{"compound": "amorphous Si3N4, surface groups: 4.3 NH2/nm² + 4.3 NH/nm²", "system": "reaction N-H* + Cu(dmap)2 → N-Cu(dmap)* + Hdmap (Cu(dmap)2 = bis(1-dimethylamino-2-propoxo)copper), 2.33 nm² slab cell, gas phase at 10 Pa", "method": "transition-state theory on HSE06-D3(BJ)//r²SCAN+rVV10", "remark": "not checked against measurements; its edge-sharing tetrahedra may be unusually reactive; one patch of a glass that a learned potential made; the slab has a lower form", "Ea for desorption of the gaseous product (Arrhenius, 250 °C) [eV]": 0.84, "log10[k_des(product) (s⁻¹)] at 250 °C": 11.8}
{"compound": "Si(100)-(2×1), with one NH2 and one H on each dimer, and every NH2 on the same side of the row", "system": "reaction Ru(tmm)(CO)3 → Ru(tmm)(CO)2* + CO (Ru(tmm)(CO)3 = tricarbonyl(trimethylenemethane)ruthenium), 1.18 nm² cell, gas at 10 Pa", "method": "transition-state theory on r²SCAN+rVV10", "remark": "not checked against measurements", "Ea for desorption of the gaseous product (Arrhenius, 250 °C) [eV]": 0.10, "log10(ν_des / s⁻¹) of the gaseous product at 250 °C": 13.8, "log10[k_des(product) (s⁻¹)] at 250 °C": 12.9}
{"compound": "amorphous SiO2 with 4.1 OH per nm², carrying the product of O-H* + MoCp2H2 → O-MoH(C5H5)2* + H2", "system": "reaction MoH(C5H5)2* + H2 → MoH2(C5H5)2* + H* (with that H on an atom that held the fragment, and then MoC10H12 leaves to the gas), 1.45 nm² cell, gas at 10 Pa", "method": "transition-state theory on optB88-vdW//r²SCAN+rVV10", "remark": "not checked against measurements; one patch of a glass that a learned potential made; the precursor's own reaction is doubtful; the slab has a lower form", "Ea for desorption of the gaseous product (Arrhenius, 250 °C) [eV]": 1.28, "log10[k_des(product) (s⁻¹)] at 250 °C": 6.3}
{"compound": "m-HfO2(-111) with surface chlorine in both bridging (6.9 nm⁻²) and terminal (2.3 nm⁻²) positions", "system": "reaction Mo(CO)6 → Mo(CO)5* + CO, 1.31 nm² slab cell, gas phase at 10 Pa", "method": "transition-state theory on r²SCAN+rVV10", "remark": "not checked against measurements; includes the strain of a crowded layer", "Ea for desorption of the gaseous product (Arrhenius, 250 °C) [eV]": 0.07, "log10(ν_des / s⁻¹) of the gaseous product at 250 °C": 13.6, "log10[k_des(product) (s⁻¹)] at 250 °C": 12.9}
{"compound": "clean TiN(100) surface", "system": "reaction C12H28NSi* + H2 → SiMe2(nOct)(NMe2) + H* at a full inhibitor layer of (dimethylamino)dimethyl(octyl)silane (bound by SiMe2(nOct)(NMe2) → SiC12H28N* + ½ H2; 1.1 per nm²), 1.78 nm² slab cell, gas phase at 10 Pa", "method": "transition-state theory on optB88-vdW//r²SCAN+rVV10", "remark": "r2SCAN+rVV10 missed its lab check on layers' densities and losses; the reference surface relaxed to a lower form", "Ea for desorption of the gaseous product (Arrhenius, 250 °C) [eV]": 2.28, "log10[k_des(product) (s⁻¹)] at 250 °C": -1.2}
{"compound": "bare copper(111)", "system": "reaction [C6H6N]* + Si2Cl6 → Cl* + [C6H6N]Si(SiCl3)Cl2 at a full inhibitor layer of aniline (bound by aniline → C6H6N* + ½ H2; 5.4 per nm²), 1.48 nm² slab cell, gas phase at 10 Pa", "method": "transition-state theory on optB88-vdW//r²SCAN+rVV10", "remark": "not checked against measurements; a surface atom is drawn up, over an unknown barrier; with estimated vibrations", "Ea for desorption of the gaseous product (Arrhenius, 400 °C) [eV]": 1.02, "log10[k_des(product) (s⁻¹)] at 400 °C": 10.4}
{"compound": "bare Ru(0001)", "system": "reaction C8H10N* + H2 → PhNMe2 + H* at a full inhibitor layer of N,N-dimethylaniline (bound by PhNMe2 → C8H10N* + ½ H2; 1.9 per nm²), 1.57 nm² cell, gas at 10 Pa", "method": "transition-state theory on optB88-vdW//r²SCAN+rVV10", "remark": "r2SCAN+rVV10 missed its lab check on layers' densities and losses", "Ea for desorption of the gaseous product (Arrhenius, 250 °C) [eV]": 1.91, "log10[k_des(product) (s⁻¹)] at 250 °C": 1.8}
{"compound": "amorphous MoO3 with 4.1 OH per nm² (a model of molybdenum's native oxide)", "system": "reaction [C4H9O3P]H* + Ru(EtCp)2 → [C4H9O3P]Ru(EtCp)* + EtCpH (Ru(EtCp)2 = bis(ethylcyclopentadienyl)ruthenium) at a full inhibitor layer of butylphosphonic acid (bound by BuPO3H2 + OH* → PC4H10O3* + H2O; 3.4 per nm²), less one molecule per cell,, 1.46 nm² cell, gas at 10 Pa", "method": "transition-state theory on rev-vdW-DF2//r²SCAN+rVV10", "remark": "not checked against measurements; may be too low, as electrons probably enter the slab's coarsely sampled conduction band; one patch of a glass that a learned potential made; the reference layer relaxed to a lower form; with estimated vibrations", "Ea for desorption of the gaseous product (Arrhenius, 250 °C) [eV]": 1.54, "log10[k_des(product) (s⁻¹)] at 250 °C": 3.8}